rev-vdW-DF2 run on CdPSe₃ (R3̄, #148) finished: volume = 25.0 Å³/atom